Simulation summary

the aqueous cleavage of the Ge-O bond of Ge(OH)3-OGe(OH)3 (a cluster model of GeO2) by OH⁻, 4 further explicit waters, etchant at 1 mol/L, associative path by r²SCAN-D4/SMD//B3LYP-D4 (remark: this method missed its lab check; the change with temperature is unreliable) => log10 of the Eyring rate per bond in s⁻¹ (80 °C, 1 mol/L of etchant) 8.1
Ge–Si bond oxidation in GeH2(SiH3)-SiH3 (SiGe cluster model) by aqueous H2O2, microsolvated with 1 extra H2O, 1 mol·L⁻¹ etchant, oxidation in several steps by PBE0-D3(BJ)/SMD//B3LYP-D4 (remark: this method missed its lab check; the change with temperature is unreliable; ωB97M-V's barriers for Ge and SiGe are far above those from measured etch rates) => log10 of the Eyring rate per bond in s⁻¹ (80 °C, 1 mol/L of etchant) -9.4
oxidation of the Si–H bond in SiF3-H by ClO⁻ in water, extra explicit H2O: 3, etchant: 1 mol/L, reaction type: multistep oxidation by ωB97M-V/C-PCM//B3LYP-D4 (remark: this method missed its lab check; the change with temperature is unreliable; only the oxidant's O transfer was searched, and its Cl transfer may be much faster) => log10 of the Eyring rate per bond in s⁻¹ (80 °C, 1 mol/L of etchant) 2.9
HF2⁻ attack on cluster-modeled low-k organosilicate (Si(OH)3-CH3) in water with Si-C bond rupture, plus 6 explicit H2O, etchant conc. 1 M, proceeding associatively by LC-ωPBE-D3(BJ)/SMD//B3LYP-D4 (remark: this method missed its lab check; the change with temperature is unreliable) => log10 of the Eyring rate per bond in s⁻¹ (80 °C, 1 mol/L of etchant) -11.8
hydrolysis of the Ge-Ge bond in GeH2(GeH3)-GeH3 (a cluster model of germanium) in aqueous solution, 4 additional explicit water molecules, pure water, direct pathway without an adduct by r²SCAN-D4/SMD//B3LYP-D4 (remark: this method missed its lab check; the change with temperature is unreliable; ωB97M-V's barriers for Ge and SiGe are far above those from measured etch rates) => log10 of the Eyring rate per bond in s⁻¹ (80 °C, in pure water) -12.3, log10 of the Eyring rate per bond in s⁻¹ (160 °C, in pure water) -9.3
aqueous cleavage of the In-O bond of In(OH)2(H2O)-OSn(OH)3 (a cluster model of an oxide of In, Ga, Zn or Sn, such as IGZO or ITO) by HF with H3O⁺, extra explicit H2O: 3, etchant: 1 mol/L, preassociated, pathway: metal binds incoming ligand first by ωB97M-V/C-PCM//B3LYP-D4 (remark: this method missed its lab check; the change with temperature is unreliable; the metal has fewer neighbors than in many solids, so may react far more easily than its film; the metal may hold too few waters; ωB97M-V's barriers on metals are below measured ones; forms with a further bridge, which can be much lower, were left out) => log10 of the Eyring rate per bond in s⁻¹ (80 °C, 1 mol/L of preassociated etchant) 6.8
cleavage of the Si–C bond in Si(OH)3-CH3, a molecular model of low-k organosilicate glass, by the F⁻ ion in water, plus 2 explicit H2O, etchant conc. 1 M, proceeding associatively by PBE0-D3(BJ)/SMD//B3LYP-D4 (remark: this method missed its lab check; the change with temperature is unreliable) => log10 of the Eyring rate per bond in s⁻¹ (80 °C, 1 mol/L of etchant) -9.8
the aqueous oxidation of the Si-H bond of Si(OSiH3)(SiH3)2-H (a cluster model of silicon's native oxide) by H2SO5, 3 further explicit waters, etchant at 1 mol/L, its parts already together, one-step oxidation by r²SCAN-D4/SMD//B3LYP-D4 (remark: this method missed its lab check; the change with temperature is unreliable; another saddle is lower in this method) => log10 of the Eyring rate per bond in s⁻¹ (80 °C, 1 mol/L of preassociated etchant) -3.4, log10 of the Eyring rate per bond in s⁻¹ (130 °C, 1 mol/L of preassociated etchant) -2.5
acidic Mo–N hydrolysis of MoO2(OH)-NHMoO2OH (oxidized Mo nitride surface cluster) with H3O⁺(aq), 3 additional explicit water molecules, 1 M etchant, hydrolysis by r²SCAN-D4/SMD//B3LYP-D4 (remark: this method missed its lab check; the change with temperature is unreliable; the metal has fewer neighbors than in many solids, so may react far more easily than its film; the metal may hold too few waters; ωB97M-V's barriers on metals are below measured ones; forms with a further bridge, which can be much lower, were left out) => log10 of the Eyring rate per bond in s⁻¹ (80 °C, 1 mol/L of etchant) 7.5, log10 of the Eyring rate per bond in s⁻¹ (160 °C, 1 mol/L of etchant) 6.5
the aqueous cleavage of the Si-N bond of Si(OH)3-NHSiH3 (a cluster model of silicon nitride) by water, 2 further explicit waters, in pure water, associative path by ωB97M-V/C-PCM//B3LYP-D4 (remark: this method missed its lab check; the change with temperature is unreliable; ωB97M-V's Si-N barriers are far below those from measured etch rates) => log10 of the Eyring rate per bond in s⁻¹ (80 °C, in pure water) -2.9, log10 of the Eyring rate per bond in s⁻¹ (160 °C, in pure water) -1.8
the aqueous oxidation of the Si-Si bond of Si(SiH3)F2-SiH3 (a cluster model of silicon) by HO2⁻, 1 further explicit water, etchant at 1 mol/L, multistep oxidation by PBE0-D3(BJ)/SMD//B3LYP-D4 (remark: this method missed its lab check; the change with temperature is unreliable; with so few waters the barrier may be far off) => log10 of the Eyring rate per bond in s⁻¹ (80 °C, 1 mol/L of etchant) 7.7
the aqueous cleavage of the In-P bond of In(OH)2(H2O)-PH2 (a cluster model of InP) by HF, 6 further explicit waters, etchant at 1 mol/L, a path on which the metal first binds the new group by ωB97M-V/C-PCM//B3LYP-D4 (remark: this method missed its lab check; the change with temperature is unreliable; the metal has fewer neighbors than in many solids, so may react far more easily than its film; the metal may hold too few waters; ωB97M-V's barriers on metals are below measured ones) => log10 of the Eyring rate per bond in s⁻¹ (80 °C, 1 mol/L of etchant) -2.3
aqueous cleavage of the Si-P bond of Si(OH)3-PH2 (a cluster model of phosphorus-doped silicon) by F⁻, plus 3 explicit H2O, etchant conc. 1 M, proceeding associatively by r²SCAN-D4/SMD//B3LYP-D4 (remark: this method missed its lab check; the change with temperature is unreliable) => log10 of the Eyring rate per bond in s⁻¹ (80 °C, 1 mol/L of etchant) 6.3
Si-N bond breaking by H2O in the water-solvated SiF3-N(CH3)2 cluster model of SiCN, in neat water with 3 additional explicit waters, associative route by LC-ωPBE-D3(BJ)/SMD//B3LYP-D4 (remark: this method missed its lab check; the change with temperature is unreliable; ωB97M-V's Si-N barriers are far below those from measured etch rates) => log10 of the Eyring rate per bond in s⁻¹ (80 °C, in pure water) 5.0, log10 of the Eyring rate per bond in s⁻¹ (160 °C, in pure water) 5.1
the aqueous cleavage of the Zn-Te bond of Zn(OH)(H2O)2-TeH (a cluster model of ZnTe) by HF, 3 further explicit waters, etchant at 1 mol/L, a path on which the metal first binds the new group by PBE0-D3(BJ)/SMD//B3LYP-D4 (remark: this method missed its lab check; the change with temperature is unreliable; a structure keeps a stray imaginary mode; the metal has fewer neighbors than in many solids, so may react far more easily than its film; the metal may hold too few waters; ωB97M-V's barriers on metals are below measured ones) => log10 of the Eyring rate per bond in s⁻¹ (80 °C, 1 mol/L of etchant) 4.7
Si-O cleavage by aqueous HF/H3PO4 in a Si(OSiH3)(OH)F-OSiH3 cluster representing SiO2, reactants plus 3 explicit H2O, preformed etchant complex conc. 1 M, associative mechanism by PBE0-D3(BJ)/SMD//B3LYP-D4 (remark: this method missed its lab check; the change with temperature is unreliable) => log10 of the Eyring rate per bond in s⁻¹ (80 °C, 1 mol/L of preassociated etchant) 5.1, log10 of the Eyring rate per bond in s⁻¹ (160 °C, 1 mol/L of preassociated etchant) 4.7